[scalar-relativistic r²SCAN] an isolated pair of neutral Re and Pt atoms, lowest electronic state found, relative to the separate atoms (remark: not checked against measurements; lacks spin-orbit coupling, which matters here): E_int at R = 1.1 Å = 185.0 eV, E_int at R = 1.2 Å = 113.0 eV, E_int at R = 1.3 Å = 68.69 eV, E_int at R = 1.4 Å = 40.95 eV, E_int at R = 1.5 Å = 23.68 eV, E_int at R = 1.6 Å = 12.97 eV
[scalar-relativistic PBE0] single gas-phase pair of neutral Ge and Pd atoms, lowest-energy state found, with respect to the isolated atoms (remark: not checked against measurements): E_int at R = 0.3 Å = 9150.5 eV, E_int at R = 0.35 Å = 6107.8 eV, E_int at R = 0.4 Å = 4262.8 eV, E_int at R = 0.45 Å = 3080.3 eV, E_int at R = 0.5 Å = 2197.4 eV, E_int at R = 0.6 Å = 1164.9 eV
[scalar-relativistic CCSD(T)] an isolated pair of neutral Ni and Se atoms, lowest electronic state found, relative to the separate atoms (remark: not checked against measurements): E_int at R = 0.25 Å = 9767.0 eV, E_int at R = 0.8 Å = 284.7 eV, E_int at R = 0.9 Å = 164.6 eV, E_int at R = 1 Å = 96.71 eV, E_int at R = 1.1 Å = 58.24 eV, E_int at R = 1.2 Å = 34.79 eV
[scalar-relativistic MP2] an isolated pair of neutral Li and Br atoms, lowest electronic state found, relative to the separate atoms (remark: not checked against measurements; less sure, as one determinant describes the pair poorly): E_int at R = 0.125 Å = 5119.5 eV, E_int at R = 0.15 Å = 3708.9 eV
[scalar-relativistic PBE0] single gas-phase pair of neutral Ti and Hg atoms, lowest-energy state found, with respect to the isolated atoms (remark: not checked against measurements): E_int at R = 2.2 Å = 1.174 eV, E_int at R = 2.4 Å = 0.260 eV, E_int at R = 2.6 Å = -0.116 eV
[scalar-relativistic Hartree-Fock] single gas-phase pair of neutral Zr and Tc atoms, lowest-energy state found, with respect to the isolated atoms (remark: not checked against measurements): E_int at R = 0.3 Å = 10347.3 eV, E_int at R = 0.35 Å = 7015.5 eV, E_int at R = 0.4 Å = 5002.9 eV, E_int at R = 0.45 Å = 3508.0 eV, E_int at R = 0.5 Å = 2519.2 eV, E_int at R = 0.6 Å = 1412.3 eV
[scalar-relativistic CCSD(T)] single gas-phase pair of neutral P and Tl atoms, lowest-energy state found, with respect to the isolated atoms (remark: not checked against measurements): E_int at R = 0.5 Å = 1760.0 eV, E_int at R = 0.6 Å = 996.0 eV, E_int at R = 0.7 Å = 600.8 eV, E_int at R = 0.8 Å = 366.6 eV, E_int at R = 0.9 Å = 225.1 eV
[scalar-relativistic MP2] an isolated pair of neutral Ca and Sc atoms, lowest electronic state found, relative to the separate atoms (remark: not checked against measurements): E_int at R = 0.7 Å = 329.9 eV, E_int at R = 0.8 Å = 199.4 eV, E_int at R = 0.9 Å = 126.5 eV, E_int at R = 1 Å = 86.16 eV, E_int at R = 1.1 Å = 59.50 eV, E_int at R = 1.2 Å = 40.96 eV
[scalar-relativistic ωB97M-V] an isolated pair of neutral O and Au atoms, lowest electronic state found, relative to the separate atoms (remark: not checked against measurements): E_int at R = 1.1 Å = 35.35 eV, E_int at R = 1.2 Å = 19.65 eV, E_int at R = 1.3 Å = 10.07 eV, E_int at R = 1.4 Å = 4.374 eV, E_int at R = 1.5 Å = 1.102 eV, E_int at R = 1.6 Å = -0.686 eV
[scalar-relativistic LDA] single gas-phase pair of neutral Sr and Pd atoms, lowest-energy state found, with respect to the isolated atoms (remark: not checked against measurements): E_int at R = 1.3 Å = 44.01 eV, E_int at R = 1.4 Å = 26.52 eV, E_int at R = 1.5 Å = 15.31 eV, E_int at R = 1.6 Å = 8.134 eV, E_int at R = 1.8 Å = 0.714 eV, E_int at R = 2 Å = -2.132 eV
[scalar-relativistic r²SCAN] single gas-phase pair of neutral Be and Zn atoms, lowest-energy state found, with respect to the isolated atoms (remark: not checked against measurements): E_int at R = 1.4 Å = 5.768 eV, E_int at R = 1.5 Å = 4.015 eV, E_int at R = 1.6 Å = 2.794 eV, E_int at R = 1.8 Å = 1.395 eV, E_int at R = 2 Å = 0.489 eV, E_int at R = 2.2 Å = 0.069 eV
[scalar-relativistic MP2] single gas-phase pair of neutral Al and La atoms, lowest-energy state found, with respect to the isolated atoms (remark: not checked against measurements): E_int at R = 0.6 Å = 782.7 eV, E_int at R = 0.7 Å = 472.0 eV, E_int at R = 0.8 Å = 295.3 eV, E_int at R = 0.9 Å = 195.9 eV, E_int at R = 1 Å = 136.8 eV, E_int at R = 1.1 Å = 97.90 eV